According to DD-PBE0 on HSE06 geometries, a Cu dopant on a Hf site in hafnon (hafnium silicate) (charge 0, spin 3/2, about Cs symmetry, nucleus: Hf with 8 O at 2.08 to 2.27 Å, 3.85 Å from the atom with the most spin) (remark: a lower, rearranged state exists; the ground state is unsure) has an integrated spin magnetization in the atom's Voronoi volume of -0.009 electrons. According to r²SCAN with HSE06 band edges, a Na dopant on a Sn site in inverse spinel zinc orthostannate (#91) (under the most favourable growth conditions for the dopant, Δμ_Na = -2.42 eV and Δμ_Sn = -3.41 eV relative to the elemental phases) (remark: not checked against measurements) has a formation energy at the VBM for charge state 0 of 4.90 eV, a formation energy at the VBM for charge state -1 of 6.53 eV, a formation energy at the VBM for charge state -2 of 8.26 eV and a defect formation enthalpy with the Fermi energy at midgap of 4.89 eV. According to DD-PBE0 on HSE06 geometries, Mn on Al's site in wurtzite AlN (P63mc) (charge 0, spin 2, about C3v symmetry, nucleus: Mn with 4 N at 1.91 to 1.99 Å, part of the defect and with the most spin) has an integrated spin magnetization in the atom's Voronoi volume of 3.763 electrons. According to rev-vdW-DF2, SiI3N(C(CH3)(NCH3))(CH3)* on NiSi(010), Ni/Si termination, axis setting b < a < c (remark: a lower, chelated state may have been missed) has a change in zero-point energy upon adsorption of -0.01 eV, a Bader charge on the adsorbate (net) of -1.20 e, a ΔΦ_ads at an area of 1.73 nm² per adsorbate of -0.58 eV and a highest unscaled harmonic adsorbate frequency ω_max of 3025 cm^-1. At the r²SCAN+rVV10 level, the band of the wag of H bonded to B and Ge (mixed with the rock of BH2 bonded to two Ge; twist of BH2 bonded to two Ge; one mode per cell) at the reacting site after the step B2H6(g) → BH3* + BH3(g) (at the two atoms of one dimer (bare Ge and bare Ge)) on otherwise H-covered Ge(001)-2×1 (2.6 nm² cell) (remark: the product may have lower forms) shows a relative weight of the specified vibration in the band of 53 %. At the DD-r²SCAN level, a N dopant on an O site in α-alumina (#167) (M_tot = 0 μ_B at q = +3, M_tot = 1 μ_B at q = +2) (remark: it has rearranged away from the named sites; a lower electronic state was found; such values missed their lab check) shows a relaxation energy in charge state +3, from the equilibrium geometry of charge state +2 of 2.86 eV, an electron–phonon coupling strength (Huang–Rhys factor) in charge state +3, from the geometry of charge state +2 of 32, an effective phonon frequency ħΩ for charge state +3 in the +3/+2 configuration coordinate diagram of 88 meV, a relaxation energy in charge state +2, from the equilibrium geometry of charge state +3 of 5.63 eV, an electron–phonon coupling strength (Huang–Rhys factor) in charge state +2, from the geometry of charge state +3 of 100 and an effective phonon frequency ħΩ for charge state +2 in the +3/+2 configuration coordinate diagram of 53 meV. At the r²SCAN+rVV10 level, freestanding 1T-HfS2 monolayer with one Hf adatom (remark: depends on the cell's size; not checked against measurements) shows a formation enthalpy of the neutral defect relative to hcp Hf of 1.65 eV, a neutral defect formation energy (Hf-rich) of 1.65 eV and a neutral defect formation energy (S-rich) of 6.86 eV. According to ωB97M-V/SMD//B3LYP-D4 with no outer waters, the aqueous conversion of [Ba(C2H3O2)(H2O)8]⁺ (tricapped trigonal prismatic, singlet, ligand bound by 1 carboxyl O) to [Ba(C2H3O2)(H2O)6]⁺ (dodecahedral, singlet, ligand bound by 2 carboxyl O) (balanced by liquid water; ligand, in any protonation state: acetate) (remark: not checked against measurements) has a ΔG⦵ at 25 °C of -14.3 kJ mol⁻¹. At the r²SCAN+rVV10 level, the etch step (*CH2)SiF3 + HF(g) + NH3(g) → *CH3 + NH3(g) + SiF4(g) (HF breaking the last Si-C back bond, with NH3 as the proton's relay) on (101)-oriented α-cristobalite SiO2 with 4.9 single surface silanol groups per square nanometer (lateral cell size: 1.63 nm²) (remark: a proton is already shared or passed in the adsorbed state) shows a ZPVE correction to ΔE_coads of the two molecules in the pre-reaction state of 0.20 eV. According to r²SCAN+rVV10//rev-vdW-DF2, Ru(acac)2(CO)2 adsorbed on Al-terminated RuAl(100) precovered with 1.9 acac per nm² (1.61 nm² cell, acac: acetylacetonate) (remark: the same calculation in rev-vdW-DF2 missed its lab check on clean surfaces; an adsorbed state may be short-lived) has an adsorption energy (negative values indicate binding) of -3.80 eV. At the r²SCAN+rVV10 level, one Y atom on free-standing monolayer 1H-MoTe2 with one Mo vacancy (where it lands) shows an atoms-in-molecules (AIM) charge on Y of 1.59 e, a Hirshfeld-partitioned spin magnetization on Y of 0.01 Bohr magnetons, a total spin moment M_tot of 1 Bohr magnetons and a shortest Y-Te distance of 2.78 angstrom. According to r²SCAN+rVV10, wurtzite GaN with Li on 8.33% of the cation sites and Zr on 16.7% of the cation sites (stress-free, one quasi-random Ga36Zr8Li4N48 cell) has an effective coordination of Ga atoms of 3.9, a d_mean(Ga), bond length of 1.951 angstrom, an effective coordination of Zr atoms of 4.0, a d_mean(Zr), bond length of 2.063 angstrom, an effective coordination of Li atoms of 3.9 and a d_mean(Li), bond length of 2.069 angstrom. At the B3LYP-D4/C-PCM level, the second transition state in the aqueous cleavage of the Si-O bond of Si(CH2OH)(OH)2-OSiH3 (a cluster model of a low-k film or a silane's monolayer) by acid hydrolysis with H3O⁺ (3 further explicit waters, etchant at 1 mol/L, associative path; at this point: Si-O breaks and H transfer) shows a Si-O bond distance (bond to the leaving group) of 2.028 angstrom and an imaginary-mode frequency ν_i (magnitude) of 336 cm^-1. According to HSE, interstitial-type O defect near the boundary of non-crystalline Al2O3 on non-crystalline SiO2 (2.0 Å from interface 1 in a-Al2O3, coordinated by 1 Al and 1 O in the +1 charge state and by 3 Al in the -2 charge state) (remark: one site in one model; shallow levels aren't counted; includes a wider rearrangement of the stack; its depth differs with its charge) has a stable charge state at the VBM of amorphous Al2O3 of 1 e and a defect charge state with the Fermi level at the conduction band edge of amorphous Al2O3 of -2 e. According to GGA-PBEsol, the noncentrosymmetric orthorhombic Pca2₁ polymorph of ZrO2 ((011) orientation, +2% biaxial strain, uniform P reversal, SA pathway (O across the cation planes) via Pbcm) (remark: not checked against measurements) has a barrier height for polarization switching of 134.9 meV per formula unit and a P_sp (half the switching charge along c) of 69.5 μC cm⁻². According to binary-encounter-Bethe (BEB) theory on G0W0 levels//ωB97X-D3(BJ), gaseous Ta(NEt)F3 (name: (ethylimido)trifluorotantalum) (remark: not checked against measurements) has a total ionization cross section at an incident electron energy of 100 eV of 15.2 Å², a total ionization cross section at an incident electron energy of 200 eV of 12.9 Å², a total ionization cross section at an incident electron energy of 500 eV of 8.07 Å² and a total ionization cross section at an incident electron energy of 1000 eV of 5.02 Å². At the optB86b-vdW on r²SCAN geometries level, interstitial Cr in Zr (P63/mmc) (remark: not checked against measurements) shows a solution energy of Cr relative to bulk Cr of 2.04 eV. At the HSE level, N_O point defect close to the interface of amorphous HfO2 on amorphous InGaZn4O7 (at a depth of 5.5 Å in amorphous HfO2 from interface 2, 4-fold coordinated by Hf) (remark: one site in one model; this method missed its lab check) shows a 14N isotropic hyperfine interaction at the main spin-bearing atom, charge state +4 of 39.8 MHz. At the rev-vdW-DF2//r²SCAN+rVV10 level, the reaction AsH3(g) → AsH2* + H* (dissociative adsorption) at two atoms of one trimer (bare As and bare As) on bare InAs(111)B-(2×2) (1.92 nm² simulation cell) (remark: r2SCAN+rVV10 missed its lab check on barriers) shows an activation barrier from the adsorbed state of 1.74 eV, an E_TS relative to separated reactants of 1.50 eV and an overall reaction barrier, maximum energy rise from any state to a subsequent state of 1.74 eV. According to PW6B95-D3(BJ)//ωB97X-D3(BJ), the gas-phase abstraction Si(CH3)3(N(CH3)2) + NH2 → Si(CH2)(CH3)2(N(CH3)2) + NH3 (remark: the same calculation in ωB97M-V missed its lab check on activation energies) has an activation enthalpy ΔH‡ at 298 K for the doublet pathway from isolated reactants of 21.3 kJ mol⁻¹. At the PBEsol on HSE06 geometries level, Fe on Ga's site next to S on N's site in wurtzite GaN (P63mc) (charge 0, spin 2, about Cs symmetry, nucleus: Fe with 3 N at 1.97 to 2.05 Å and 1 S at 2.29 Å, part of the defect and with the most spin) (remark: transition-metal guests' couplings missed their lab check; the orbital term is left out, and may be large) shows an A_iso(⁵⁷Fe) of -5.11 MHz and an axial component T of the ⁵⁷Fe hyperfine tensor (A∥ = a_iso + 2T) of 4.93 MHz. At the PBEsol ΔSCF on r²SCAN geometries level, a N dopant on an O site complexed with a Zr dopant on a Ga site in monoclinic gallium oxide (charge 0, on the O site with 4 Ga at 1.87 to 2.07 Å and the Ga site with 6 O at 1.94 to 2.07 Å, atom: Ga with 5 O at 1.93 to 2.25 Å and 1 N at 1.95 Å, 2.0 Å from the defect) (remark: such values missed their lab check, which had only other elements) shows a Ga 2p binding energy shift with respect to the corresponding site in the pristine bulk of -0.29 eV and a Ga 2p core-level binding energy shift relative to the average over Ga sites in the perfect crystal of -0.36 eV. At the rev-vdW-DF2 with spin-orbit coupling level, a 6-layer stack of MoS2 in AbA BcB AbA BcB CaC BcB stacking (sites lettered from the bottom, anions in capitals) (remark: not checked against measurements) shows a wavefunction weight on layer 5 from the bottom at the conduction band edge E_c of 7 % and a wavefunction weight on layer 6 from the bottom at the conduction band edge E_c of 2 %. At the rev-vdW-DF2 level, Ni(Me-amd)2 adsorbed on Al/Ni-terminated NiAl(110) precovered with 2.4 Me-amd per nm² (1.64 nm² cell, Me-amd: N,N'-dimethylacetamidinate) (remark: an adsorbed state may be short-lived) shows a shortest bond between an Ni atom of the adsorbate and an Ni atom of the surface of 2.53 angstrom, a closest Ni(ads)–Al(surf) contact of 2.63 angstrom, a closest N(ads)–Al(surf) contact of 2.01 angstrom, an internal Ni-N bond length of the adsorbate of 1.95 angstrom, a r_max(C–N), adsorbate-internal bonds of 1.47 angstrom and a r_max(Ni–C), adsorbate-internal bonds of 2.25 angstrom.